Calculated properties

amorphous InGaZnO4 (cooled at 3 K/ps), O atom (bonded to 3 In and 1 Zn at 1.97 to 2.22 Å), defect-free, quenched sample 7 / HSE06 on r2SCAN geometries (remark: such values missed their lab check; a learned potential made the glass) / ¹⁷O C_Q 1.79 MHz